formula & space group & case & theory & remark & electron effective mass m* [mₑ] & expt. \\
\hline
double perovskite Sr2ZnMoO6 & I4/m, no. 87 & - & GGA-PBEsol & - & 1.69 & - \\
orthorhombic Sn3SiO8 & Immm, no. 71 & +1.5% biaxial strain parallel to (001) & revPBE & - & 0.21 & - \\
In2SeS & Pmn21 & - & GGA-PBE & - & 0.33 & - \\
Ge2STe & Cm & +1.2% uniaxial strain along [100] & GGA-PBE & - & 0.19 & - \\
tetragonal CdMg4O5 & I-4m2, no. 119 & - & r2SCAN+rVV10 & - & 0.40 & - \\
K3LaI6 & Fm-3m & on the lattice of K3LaBr6 & GGA-PBEsol & - & 0.56 & - \\
HfSnO4 & Cmmm & +0.8% biaxial strain in the (100) plane & LDA & - & 0.35 & - \\
rhombohedral GeSi2N4 & R3m, no. 160 & +2.4% strain applied along the [1-100] axis & GGA-PBE & - & 0.38 & - \\
tetragonal Al2GaAs3 & I-4m2, no. 119 & - & PBEsol+D3 & - & 0.10 & - \\
tetragonal Sn2BiTaO6 & I4/m, no. 87 & - & GGA-PBE & - & 0.36 & - \\
AsSbSTe2 & - & freestanding sheet & LAK & - & 0.11 & - \\
monoclinic Na2H3CO4F & P21/m, no. 11 & - & GGA-PBEsol & - & 0.59 & - \\
orthorhombic Al3BP2As2 & Pmm2, no. 25 & - & LDA & - & 0.36 & - \\
Sc2Ti2O7 & C2/m & - & r²SCAN & doubtful & 3.09 & - \\
spinel CdY2Se4 & - & - & r²SCAN & - & 0.20 & - \\
Rb2MoO4 & C2/m & +0.75% uniaxial strain along [100] & GGA-PBE & doubtful & 2.19 & - \\
triclinic Ga2ScAlO6 & P1, no. 1 & +1.5% biaxial strain parallel to (100), zero out-of-plane strain & GGA-PBEsol & - & 0.34 & - \\
Sr2SbNbO6 & I4/m & - & revTPSS & - & 0.46 & - \\
21R-carborundum & - & -1.6% biaxial strain parallel to (0001) & GFN1-xTB (tight binding) & - & 0.57 & unstrained SiC (α, P63mc): electron mass 0.6 m_e (averaged effective mass) \\
orthorhombic Pb2TiSnO6 & Pmm2, no. 25 & - & GGA-PBEsol & - & 0.60 & - \\
rock-salt AgCl & Fm-3m & +1.6% biaxial strain in the (111) plane & PBE+D3(BJ) & - & 0.27 & unstrained AgCl (Fm-3m): electron mass 0.431 m_e (polaron mass, cyclotron resonance) \\
orthorhombic lithium selenogallate & Ama2, no. 40 & - & revPBE & - & 0.16 & - \\
ZrPCl & P-4m2 & at 0.5 GPa & GGA-PBEsol & - & 0.20 & - \\
triclinic Sc2InGaO6 & P1, no. 1 & P1-type order, 57% pairs of dissimilar atoms & GGA-PBE & - & 0.40 & - \\
SrH4O3 & Pmc21 & -1.6% biaxial strain in the (100) plane & PBE+D3(BJ) & - & 0.48 & - \\
tetragonal Sr2HfSnO6 & I4/m, no. 87 & - & GGA-PBE & - & 0.38 & - \\
monoclinic titanic chloride & P2/c, no. 13 & - & GGA-PBE & - & 4.06 & - \\
orthorhombic InB2N3 & Fmm2, no. 42 & - & vdW-DF-cx & - & 0.40 & - \\
orthorhombic Zn2CdS3 & Cmc21, no. 36 & - & GGA-PBE & - & 0.16 & - \\
chalcopyrite CuAlS2 & I-42d & - & GGA-PBEsol & - & 0.21 & electron mass 0.12 m_e (single crystal, exciton reflectivity analysis) \\
tetragonal tungsten triselenide & P4/ncc, no. 130 & -1.5% biaxial strain parallel to (001) & PBE+D3(BJ) & - & 0.29 & - \\
tetragonal ScBiO2S & I4mm, no. 107 & - & revPBE & - & 0.45 & - \\